Calculated properties

Q: What does LC-ωPBE-D3(BJ)/SMD//B3LYP-D4 give for the aqueous oxidation of the Si-H bond of Si(SiH3)2(OH)-H (a cluster model of silicon) by H2O2 with NH3 (3 further explicit waters, etchant at 1 mol/L, its parts already together, an alternative to the lowest path found, one-step oxidation) (remark: this method missed its lab check)?
A: The Gibbs energy barrier at 25 °C (largest rise from the reactants or any minimum reached first) is 122.4 kJ/mol.

Task: estimate the LAK with a full core hole on r2SCAN geometries result for the O atom (of those within 4 Å) whose 1s level changes most at an O vacancy (charge 0) in amorphous InGaZnO4 of low density (4.75 g/cm³) (remark: such values missed their lab check; a learned potential made the glass; some sites aren't minima in HSE06; some sites include a lasting rearrangement of the glass).
Answer: onset of the O K-edge absorption (where the cross-section reaches 0.25 Mb, with 1 eV broadening, calibrated to ZnO's measured peak, mean over 32 sites) 531.29 eV, onset of the O K-edge absorption (where the cross-section reaches 0.25 Mb, with 1 eV broadening, calibrated to ZnO's measured peak, lowest of 32 sites) 530.21 eV, onset of the O K-edge absorption (where the cross-section reaches 0.25 Mb, with 1 eV broadening, calibrated to ZnO's measured peak, highest of 32 sites) 532.47 eV, scatter (1σ) of the onset of the O K-edge absorption (over 32 sites) 0.48 eV, onset of the O K-edge absorption (where the cross-section reaches 0.25 Mb, with 1 eV broadening, calibrated to ZnO's measured peak, mean over the 5 sites where it's bonded to 2 In and 1 Ga) 531.50 eV and onset of the O K-edge absorption (where the cross-section reaches 0.25 Mb, with 1 eV broadening, calibrated to ZnO's measured peak, mean over the 5 sites where it's bonded to 2 In and 1 Zn) 530.86 eV

Q: What does DD-PBE0 on HSE06 geometries give for the Pt-Te pair (PtSi–TeSi) in Si (charge +1, spin 1/2, about Cs symmetry, nucleus: Si with 4 Si at 2.35 to 2.37 Å, 3.88 Å from the atom with the most spin, mean of 2 alike)?
A: The net spin on the atom (in its Voronoi cell) is 0.042 electrons.

Q: What does r2SCAN on r2SCAN+rVV10 geometries give for the reaction Zr-O + H2 → Zr-H + H-O of one molecule with one Zr-O bond in amorphous Zr₂Al₂O₇ network (lowest value found among bonds of this type) (remark: barely checked against measurements; a learned potential made the glass; probably about 0.2 eV too low, to judge by coupled cluster on molecules; the search is unsure in glasses with a metal)?
A: The transition-state energy (relative to the free gas and the empty glass) is 1.15 eV.